compound  system  functional  remark  result
diamond cubic silicon  F interstitial adjacent to Se on a lattice site, charge 0, C1 but nearly Cs symmetry, local vibrational mode: the only one, mainly a stretch of Si-F  DFT (r2SCAN)  a nearby empty level may soften the modes too much  vibrational frequency in the harmonic approximation 819 cm-1; ω_harm (64-site cell, 1 k-point) 816 cm-1; ω_harm (²⁸Si → ³⁰Si at one Si 1.62 Å from defect F) 809 cm-1
amorphous SiO2 with 4.1 OH/nm²  band of the O-H stretch of hydrogen-bonded OH bonded to Si (one mode per cell) at the reacting site after the step O-H* + O-MoCl4* → (O)2MoCl3* + HCl (earlier: MoCl5 binds at O-H and loses Cl as HCl), 1.5 nm² supercell  rev-vdW-DF2  such values missed their lab check in r2SCAN+rVV10; one small patch, and a learned potential made the glass; the product may have lower forms  vibrational frequency in the harmonic approximation 3351 cm-1